Computed values

1. SrMg2O3 [P-3m1, trigonal]: LDA C13 74.70 GPa, C33 299.2 GPa, C44 93.54 GPa, Poisson's ratio (Voigt–Reuss–Hill average) 0.248, longitudinal wave velocity of the polycrystalline aggregate 7.388 km s⁻¹, vt (polycrystal) 4.276 km s⁻¹